Calculated properties

cubic tantalum (Ta) (#229), zinc replacing tantalum at the 71-degree mixed (1/2)⟨111⟩ dislocation, slip vector 1/2⟨111⟩ on (110), line sense along ⟨111⟩, one defect per 8.5 Å of dislocation length
functional: PBEsol
distance from Zn to its nearest atom (at the core): 2.56 Å
Löwdin charge of Zn (at the core): 1.14 e
distance of its best site from the core's centre: 1.4 Å
excess Voronoi volume of its best site in the clean core: -4.4 %